Calculated properties

[r2SCAN on HSE06 geometries] AlN, (Li_Al–Ca_Al) defect complex, charge -2, spin 1/2, about Cs symmetry, nucleus: Al with 4 N at 1.86 to 1.90 Å, 4.5 Å from the atom with the most spin, mean of 2 alike (remark: the isotropic part lacks core polarization): a_iso(²⁷Al) = 3.30 MHz, axial part b of the aluminum-27 hyperfine interaction (A∥ = A_iso + 2b) = 1.13 MHz
[r2SCAN on r2SCAN+rVV10 geometries] 6-cation-layer rutile (P42/mnm) TiO2(110) slab in vacuum, 2×1 cell, bare, doped with 1 Al for Ti and 1 interstitial H per 38 Å² cell, dopants in the second cation layer (remark: not checked against measurements): solution energy (taking up corundum and H2O and giving off rutile TiO2) = -0.110 eV per Al, change in vacuum-level discontinuity on dopant incorporation (surface near the dopants minus remote surface) = 0.09 eV
[ωB97M-V//ωB97X-D3(BJ)] the gas-phase dissociation ScCl3(NCMe)⁻ (rearranged) → ScCl2(NCMe) + Cl⁻, NCMe: acetonitrile (remark: not checked against measurements): dissociation energy (T = 0 K) = 2.86 eV
[LDA on r2SCAN+rVV10 geometries] (001)-oriented polar orthorhombic HfO2 (space group Pca2_1) between short-circuited titanium-terminated TiN(111) electrodes, 8 cation planes thick, rock-salt TiN strained to fit the film, abrupt single-domain model, polarization counted from cubic fluorite, with 1/2 O removed and 1/2 N added for each outermost cation at its top interface, polarized toward the top interface (remark: not checked against measurements; a band edge is near the Fermi level in r2SCAN+rVV10, so carriers may spill into the film): normal component of the electric field within the film (negative if directed against the polarisation) = -3.2 MV/cm
[LAK on r2SCAN geometries] non-crystalline In2O3, In atom (bonded to 5 O; 3.72 Å from the defect) at an O vacancy (charge +2; the missing O was bonded to 3 In; nearest metals In at 2.0 Å, In at 2.1 Å, In at 2.2 Å, In at 3.4 Å and In at 3.6 Å) (remark: such values missed their lab check, which had only other elements; a learned potential made the glass): ¹¹⁵In NMR quadrupolar coupling parameter C_Q = -112 MHz
[DLPNO-CCSD(T)/CBS//B3LYP-D4 plus ωB97M-V/SMD solvation] aqueous HF etching step breaking the Si-O bond of SiH(CH3)2-OSiH3 (silylated oxide or low-k film cluster model), 3 further explicit waters, etchant at 1 mol/L, associative path (remark: this method missed its lab check; the change with temperature is unreliable): log10 of the pseudo-first-order Eyring rate constant per bond in s⁻¹ at 80 °C and 1 mol/L etchant = -3.3
[hybrid DFT (HSE06)] h-BN in P6_3/mmc, (O_N–O_N) defect complex, at the measured lattice, charge -1, spin 1/2, about C1 symmetry, nucleus: B with 3 N at 1.44 to 1.45 Å, 2.3 Å from the atom with the most spin (remark: in a test radical the isotropic part was over 25% off the all-electron value): boron-11 hyperfine tensor eigenvalue closest to zero = 5.12 MHz, intermediate-magnitude principal value of A(¹¹B) = 6.20 MHz, largest-magnitude principal value of the ¹¹B hyperfine tensor = 10.4 MHz, core-polarization correction to the ¹¹B Fermi-contact hyperfine coupling = -2.46 MHz
[hybrid DFT (HSE06)] MgO, (Na_Mg–N_O) defect complex, charge -1, spin 1/2, about C4v symmetry, nucleus: Mg with 5 O at 2.09 to 2.14 Å and 1 N at 2.12 Å, 2.12 Å from the atom with the most spin, mean of 4 alike: ²⁵Mg NQCC = -5.42 MHz, asymmetry parameter of the electric-field-gradient (EFG) tensor = 0.27, atomic spin population (Voronoi partitioning) = -0.002 electrons, s-orbital spin population in the atom's PAW sphere = -0.002 electrons, integrated p spin density inside the atomic PAW sphere = -0.002 electrons
[DFT (r2SCAN)] amorphous 4:1:1 indium-gallium-zinc oxide, Ga atom (bonded to 4 O; 3.95 Å from the defect) at an O vacancy (charge 0; the missing O was bonded to 2 In, 1 Ga and 1 Zn; nearest metals Zn at 1.7 Å, Ga at 2.0 Å, In at 2.4 Å, In at 2.6 Å and Ga at 3.2 Å) (remark: such values missed their lab check; a learned potential made the glass): ⁷¹Ga NMR quadrupolar coupling parameter C_Q = 8.9 MHz, EFG tensor asymmetry = 0.84
[hybrid DFT (HSE06)] OZn, (S_O–Cu_Zn) defect complex, charge 0, spin 1/2, about Cs symmetry, nucleus: Zn with 3 O at 1.96 Å and 1 S at 2.25 Å, 3.66 Å from the atom with the most spin, mean of 2 alike: eQV_zz/h (⁶⁷Zn) = 8.21 MHz, asymmetry parameter of the electric-field-gradient (EFG) tensor = 0.34, atomic spin population (Voronoi partitioning) = 0.002 electrons, s-orbital spin population in the atom's PAW sphere = -0.001 electrons, integrated p spin density inside the atomic PAW sphere = -0.001 electrons, integrated d spin density inside the atomic PAW sphere = 0.001 electrons
[ωB97M-V/SMD//B3LYP-D4] cleavage of the Sc–N bond by aqueous F⁻ in the ScF2(H2O)-NHSc(OH)2(H2O) cluster model of ScN, 3 further explicit waters, etchant at 1 mol/L, a path on which the metal first binds the new group (remark: this method missed its lab check; includes the metal's uptake of water; the metal may hold too few waters; forms with a further bridge, which can be much lower, were left out): Gibbs free energy of the reactant complex relative to the separated reactants at 25 °C = -69.1 kJ mol⁻¹, first transition-state free energy referenced to the reactants at infinite separation (scandium–fluorine bond formation, 25 °C) = -35.4 kJ mol⁻¹, G(intermediate) − G(separated reactants) at 25 °C (bond intact, new non-aqua ligand on the metal) = -93.4 kJ mol⁻¹, ΔG_TS2 (Sc-N breaking + H transfer, T = 25 °C, relative to the free reactants) = -46.2 kJ mol⁻¹, G_rel of the product complex (25 °C, reference: infinitely separated reactants) = -156.1 kJ mol⁻¹
[DFT (r2SCAN)] AlCV2 in P6_3/mmc, Sc diffusion by exchange with a vacancy, on Al's site, paired with a vacancy of Al (remark: not checked against measurements; an upper bound; activation energies built on it missed their lab check): migration barrier within the (001) plane = 0.91 eV, highest transition-state energy among the impurity hops, referenced to the ground-state impurity–vacancy complex = 0.75 eV
[PBEsol on r2SCAN geometries] Ir in Fm-3m, Sb diffusion by exchange with a vacancy, on Ir's site, paired with a vacancy of Ir (remark: the same calculation in r2SCAN missed its lab check on differences between solutes): activation energy of diffusion with equilibrium vacancies = 4.06 eV, extrinsic diffusion activation energy (fixed vacancy concentration) = 2.22 eV
[r2SCAN on HSE06 geometries] hexagonal GeO2, (Va_O–Al_Ge) defect complex, charge 0, spin 1/2, about C1 symmetry, nucleus: O with 2 Ge at 1.74 to 1.75 Å, 3.32 Å from the atom with the most spin (remark: in a test radical the isotropic part was over 25% off the all-electron value): Fermi contact hyperfine coupling a_iso of ¹⁷O = -8.70 MHz, axial component of the ¹⁷O hyperfine tensor, (A∥ − A_iso)/2 = -1.03 MHz
[DFT-PBEsol] (10-10) surface of GaN with one NH2 group bonded to each outermost gallium and one hydrogen atom to each outermost nitrogen, band of the symmetric N-H stretch of weakly hydrogen-bonded NH2 bonded to Ga (4 modes per cell) at the reacting site before the step N-H* + HfCl4 → N-HfCl3* + HCl, 1.0 nm² cell: intensity-weighted harmonic frequency ΣI_iω_i/ΣI_i = 3270 cm⁻¹
[hybrid DFT (HSE06)] V_O near the interfaces of a ZrO2/SiO2 bilayer on Si(001), 0.8 Å into the amorphous SiO2 from interface 3, the second interface of SiO2 with ZrO2, at a site bonded to 1 Si + 2 Zr (remark: one site in one model; a nearby site is lower; a lower state of another sort isn't counted; this method missed its lab check): defect effective U parameter centered on charge state 0 = 1.02 eV
[r2SCAN+rVV10//rev-vdW-DF2] the reaction MoHCp(CO)3* + O* → MoH(cyclo[CCHCHCHCH])(CO)3* + OH* on Mo(110) precovered with 11.4 O per nm², 1.75 nm² cell (remark: the same calculation in rev-vdW-DF2 missed its lab check on clean surfaces' barriers; a bond is so stretched that an adsorbate may be little more than its pieces; it may split as it lands; the layer rearranges into a lower form than its reference; the layer has a lower arrangement that the search missed; the barrier may be far too high, as the path may not begin at the reactant's lowest pose; the layer rearranges into a higher form than its reference, and a lower one may exist): barrier height from the separately adsorbed reactants = 2.55 eV
[HSE06 on r2SCAN+rVV10 geometries] HfO2 in the polar orthorhombic Pca2_1 structure with Y replacing 6.25% and Gd replacing 6.25% of the cations, charge-balanced by vacancies on 3.12% of the O sites, stress-free, one quasi-random Hf28Y2Gd2O62 cell, uniform polarization reversal with the polar and spacer layers swapping roles (remark: 4f levels left out): theoretical E_gap (at the transition state) = 5.57 eV
[rev-vdW-DF2] N2H4(a) → NH2NH(a) + H(a) on the Ru(0001) surface with a preadsorbed chlorine density of 5.9 atoms/nm², 1.02 nm² cell (remark: not checked against measurements): ΔE of reaction with adsorbates at infinite separation = -0.02 eV
[LAK on r2SCAN geometries] amorphous 2:1:1 indium-gallium-zinc oxide, 36 In atoms, defect-free, quenched sample 8 (remark: such values missed their lab check, which had only other elements; a learned potential made the glass): mean absolute ¹¹⁵In NQCC (C_Q) over all In nuclei = 181 MHz, mean absolute ¹¹⁵In quadrupolar coupling constant C_Q over the 8 sites coordinated by 5 O atoms = 185 MHz, mean absolute ¹¹⁵In quadrupolar coupling constant C_Q over the 25 sites coordinated by 6 O atoms = 178 MHz
[DFT (r2SCAN)] P42/nmc tetragonal ZrO2 containing 6.25% barium and 12.5% tantalum on the metal sites, stress-free, one quasi-random Zr26Ta4Ba2O64 cell (remark: not checked against measurements; the tetragonal cell is distorted, and is tetragonal only on average): smallest pseudocubic lattice constant = 5.163 Å, intermediate pseudocubic lattice parameter = 5.194 Å, longest pseudocubic lattice constant = 5.209 Å
[hybrid DFT (HSE06)] zinc-blende SiGe in F-43m, P on Ge's site next to interstitial O, an ordered alloy, charge 0, spin 1/2, about Cs symmetry, nucleus: Ge with 4 Si at 2.40 to 2.41 Å, 7.86 Å from the atom with the most spin, mean of 4 alike (remark: this charge is never the stable one; probably depends on the cell's size; sensitive to the k-mesh): atomic spin population (Voronoi partitioning) = 0.009 electrons, s-orbital spin population in the atom's PAW sphere = 0.003 electrons, integrated p spin density inside the atomic PAW sphere = 0.002 electrons
[DFT (r2SCAN)] monoclinic HfO2 in P21/c, C on O's site next to Si on Hf's site, on the O site with 3 Hf neighbours at a mean 2.08 Å, net spin 1 μB at charge +3 and 0 μB at charge +2 (remark: it has rearranged away from the named sites; such values missed their lab check): energy released on relaxing charge state +3 from the equilibrium geometry of charge state +2 to its own = 1.38 eV, Huang–Rhys factor on the q = +3 potential energy surface, starting from the q = +2 structure = 34, effective phonon energy ħΩ in charge state +3, along the +3/+2 configuration coordinate = 36 meV, energy released on relaxing charge state +2 from the equilibrium geometry of charge state +3 to its own = 1.30 eV, Huang–Rhys factor on the q = +2 potential energy surface, starting from the q = +3 structure = 31, effective phonon energy ħΩ in charge state +2, along the +3/+2 configuration coordinate = 37 meV
[transition-state theory on PBE0-D3(BJ) on r2SCAN+rVV10 geometries] amorphous TiSi2O6, one Xe atom (remark: not checked against measurements; a learned potential made the glass; uncertain by an order of magnitude or more; a real film may be far more permeable): log₁₀[P/(mol m⁻¹ s⁻¹ Pa⁻¹)] for the dilute gas at 25 °C, 5-cell median = -60.2, log₁₀[P/(mol m⁻¹ s⁻¹ Pa⁻¹)] for the dilute gas at 200 °C, 5-cell median = -43.4, log₁₀[P/(mol m⁻¹ s⁻¹ Pa⁻¹)] for the dilute gas at 400 °C, 5-cell median = -34.8, log₁₀[P/(mol m⁻¹ s⁻¹ Pa⁻¹)] for the dilute gas at 900 °C, 5-cell median = -26.2
[ωB97M-V/SMD//B3LYP-D4] the second transition state in the aqueous cleavage of the Si-F bond of Si(OH)3-F by OH⁻, 2 further explicit waters, etchant at 1 mol/L, associative path; at this point: Si-F breaks: Wiberg bond order between the central Si and the leaving F = 0.24, net atomic charge of the silicon centre from intrinsic atomic orbitals = 1.90 e, IAO atomic charge on the departing F atom = -0.66 e
[DFT (LDA)] tetragonal (P42/nmc) Hf0.5Zr0.5O2 with Si on 6.25% of the cation sites and Ce on 6.25% of the cation sites, stress-free, one quasi-random Hf14Zr14Si2Ce2O64 cell (remark: not checked against measurements; the tetragonal cell is distorted, and is tetragonal only on average; the atoms moved further after the cell was relaxed, which leaves some stress): smallest pseudocubic lattice constant = 5.015 Å, intermediate pseudocubic lattice parameter = 5.042 Å, longest pseudocubic lattice constant = 5.171 Å
[r2SCAN on HSE06 geometries] ordered Hf0.5Zr0.5O2 in Pc, (La_Hf–C_O) defect complex, polar orthorhombic phase, Hf and Zr in alternate (001) planes, charge 0, spin 1/2, on the O site with 2 Hf and 2 Zr at a mean 2.19 Å, about C1 symmetry, nucleus: Zr with 6 O at 2.05 to 2.18 Å and 1 C at 2.59 Å, 2.59 Å from the atom with the most spin (remark: this charge is never the stable one; the isotropic part lacks core polarization; in a test radical the isotropic part was over 25% off the all-electron value): b(⁹¹Zr) (axial hf coupling, A∥ = a + 2b) = -8.77 MHz
[optB88-vdW on rev-vdW-DF2 geometries] bare Al(111) substrate, ordered monolayer of the phosphonic acid C7H9O3P (R-PO(OH)2 → RPO3H* + ½ H2, R = benzyl), 4.15 molecules per nm², 2 per cell (remark: not checked against measurements; a thicker slab binds a little more weakly): grafting energy per molecule from the vapour onto the ungrafted surface (favourable when negative) = -3.10 eV
[r2SCAN with HSE06 band edges] Si2CN4 in Aea2, K on Si's site, with chemical potentials relative to the elements of -1.52 eV for K and -2.98 eV for Si (remark: the host itself is unstable; the chemical potentials are unsure; not converged with the cell's size; an unsure finite-size correction; not checked against measurements): E_f(q = +3, EF = E_VBM) = 2.69 eV, E_f(q = -3, EF = E_VBM) = 13.36 eV, formation energy with the Fermi level at midgap = 4.70 eV
[DFT (r2SCAN)] HfO4Si in I4_1/amd, (H_i–P_Si) defect complex, charge 0: Bader charge of one Hf atom 3.1 Å from the defect center = 2.73 e, Bader charge of one Hf atom 3.5 Å from the defect center = 2.73 e, average Bader charge of 2 O atoms 3.7 Å from the defect center = -1.48 e, Bader charge of one O atom 3.8 Å from the defect center = -1.48 e, Bader charge of one O atom 4.0 Å from the defect center = -1.48 e, Bader charge of one Hf atom 4.5 Å from the defect center = 2.74 e
[r2SCAN-D4/SMD//B3LYP-D4] cleavage of the Si–O bond in the cluster model Si(NH2)2(OH)–OSiH3 of silicon oxynitride by HF2⁻ and NH4⁺ in water, 3 further explicit waters, etchant at 1 mol/L, its parts already together, associative path (remark: this method missed its lab check): Int3 adduct free energy vs. free reactants (25 °C) = -76.8 kJ mol⁻¹, ΔG‡ of TS4 (Si–O bond scission) measured from the separated reactants at 25 °C = 0.9 kJ mol⁻¹, G_rel of the product complex (25 °C, reference: infinitely separated reactants) = -12.3 kJ mol⁻¹
[DFT (r2SCAN)] AsIn in F-43m, in biaxial tension in (111), equal strains in the plane, free along its normal: relative volume change at 12% biaxial strain = 18.2 %, relative volume change at 14% biaxial strain = 21.5 %, relative volume change at 16% biaxial strain = 24.7 %, relative volume change at 18% biaxial strain = 28.0 %, relative volume change at 20% biaxial strain = 31.6 %, relative volume change at 22% biaxial strain = 35.1 %